Calculated properties

* trigonal Hf3Ta2S3Se7 (P3m1): OFR2 D(E) averaged from about 0.4 eV below to about 0.4 eV above EF 0.327 states/eV per atom
* HfNb2B4 (Immm), neutral Hf-on-Nb antisite, 35-atom cell: r2SCAN meta-GGA D(E) averaged from about 0.4 eV below to about 0.4 eV above EF 0.158 states/eV per atom
* VMn3Te8, freestanding sheet: r2SCAN meta-GGA D(E) averaged from about 0.4 eV below to about 0.4 eV above EF 0.406 states/eV per atom, spin polarisation of the electronic states near the Fermi level 69.53 %, maximum site-projected spin moment 3.641 μB
* tetragonal Ti5Si4 (P41212), arsenic on the silicon site (As_Si) (site 2 of 2), site fraction 1/16: r²SCAN+D3(BJ)-ATM D(E) averaged from about 0.4 eV below to about 0.4 eV above EF 0.563 states/eV per atom